Crystal; Space group; System; Method; Result
stannite Cu2HgSnSe4; -; +2.4% biaxial strain parallel to (001), zero out-of-plane strain; PBEsol; "R at 589 nm 31.08 %; refractive index n (λ = 589 nm) 2.882; extinction coefficient k at 589 nm 1.287; refractive index n (λ = 193 nm) 1.768; extinction coefficient k at 193 nm 1.994"
AlSiSb; P3m1, trigonal; under biaxial strain of -3% in the (11-20) plane; HSE06; calculated bandgap 0.38 eV